Simulation summary

LiMg2AgC6 in P-1
functional: r²SCAN
formation energy ΔEcp relative to the most competing phases: 450 meV atom⁻¹

CoCuF6 in C2/m
functional: r2SCAN+U
formation energy ΔEcp relative to the most competing phases: 9 meV atom⁻¹

SnNiCs2Cl6 in Fm-3m
functional: r2SCAN+rVV10
formation energy ΔEcp relative to the most competing phases: 25 meV atom⁻¹

Bi4Y3O8Cl5 in P4mm
functional: r2SCAN+rVV10
formation energy ΔEcp relative to the most competing phases: 45 meV atom⁻¹

Be2Sc2C2S in R-3m
functional: r²SCAN
formation energy ΔEcp relative to the most competing phases: 33 meV atom⁻¹

Hf5Ca2O12 in P1
functional: GGA-PBE
formation energy ΔEcp relative to the most competing phases: 20 meV atom⁻¹
cohesive energy of the solid: 7.24 eV per atom

zirconium orthogermanate in I41/amd
functional: r²SCAN
formation energy ΔEcp relative to the most competing phases: 20 meV atom⁻¹

rock-salt InSb in Fm-3m
functional: r²SCAN
formation energy ΔEcp relative to the most competing phases: 198 meV atom⁻¹